First-principles data

Li3AcAsP (space group C2/m, No. 12) | HISS | calculated band gap Eg 1.38 eV
Sc3GaAl4N8 (space group Cm), Sr substituting for Sc (site 1 of 3), 1 in 6 | SCAN+rVV10 | net spin magnetic moment per cell 0.999 μ_B | largest local magnetic moment (spin contribution) 0.395 μ_B
AuCu5Sn3Bi3 (space group P3m1), neutral Au-on-Cu antisite (site 1 of 5), 36-atom cell, from the pure elements | DFT-PBEsol | ΔEf -0.29 eV
MoGa3 (space group P42/mnm, No. 136), Al_Ga (3-fold site), substitution level 1/24 | r2SCAN+D3(BJ)-ATM | substitutional energy 0.07 eV